Simulation summary

According to rev-vdW-DF2, a single P dopant replacing a host atom 2.1 Å under the Mo(110) surface (remark: this method missed its lab check on pure metals) has a substitution energy (P taken from gaseous PH3 minus 3/2 H2, Mo returned to solid Mo) of -0.17 eV and a segregation energy (from the like site 4.4 Å deep, negative if this site is favored) of 0.12 eV.
According to rev-vdW-DF2//r²SCAN+rVV10, AlMe2(OiPr) adsorbed on bare rutile TiO2(110) (coverage 0.87 per nm², reacted: split into AlC4H10O (on O and Ti) and CH3 (on Ti), 1 Al-C bond opened) (remark: not checked against measurements; depends on the slab's thickness; counts from the monomer, though the vapour can be largely dimers; other products may be lower) has a reactive adsorption energy from the gas (negative if exothermic) of -2.63 eV.
At the DFT-LDA level, P42/nmc tetragonal HfO2, Pr on 12.5% of cation sites, compensating O vacancies on 3.12% of O sites (stress-free, Hf28Pr4O62 SQS supercell, one configuration) (remark: not checked against measurements; the cell is held, and may deform if free) shows a mean optical permittivity of 5.13.
According to RPBE//rev-vdW-DF2, Al(N(CH3)2)Br2* on Al/Sc-terminated Al3Sc(111) (remark: the same calculation in rev-vdW-DF2 missed its lab check on binding energies) has a harmonic free energy of adsorption at 10 Pa (200 °C) of 0.65 eV, a harmonic free energy of adsorption at 10 Pa (300 °C) of 0.94 eV and a harmonic free energy of adsorption at 10 Pa (400 °C) of 1.23 eV.
According to r²SCAN + one-dimensional multiphonon theory with HSE06 coupling, Rh_Si in Si (spin state with total moment 1 μB for defect charge 0 and 0 μB for defect charge -1) (remark: from an extrapolated curve; other routes probably dominate; such values missed their lab check badly, and real capture can be far faster) has a direct multiphonon capture cross-section at 300 K (hole capture at charge -1) of 1.3e-20 cm².
According to PBE0-D3(BJ)//ωB97X-D3(BJ), gaseous Se(SiH3)⁺ (triplet, cation of: (silyl)selenium) (remark: the singlet is spin-contaminated, so the true gap is probably about twice this) has an electronic energy of the singlet relative to the triplet of 0.39 eV.
At the rev-vdW-DF2 level, Rh(cod)Cp adsorbed on Rh(111) precovered with 3.8 NH per nm² (1.57 nm² cell, cod: 1,5-cyclooctadiene) shows a longest Rh-C bond length within the adsorbate of 2.29 Å and a longest C-C bond length within the adsorbate of 1.54 Å.
According to optB86b-vdW, an antiparallel bilayer of MoSe2 in AbA BaB stacking (sites lettered from the bottom, anions in capitals) (remark: not checked against measurements; sensitive to the choice of valence shells) has an interlayer spacing between the facing atomic planes of 3.175 Å.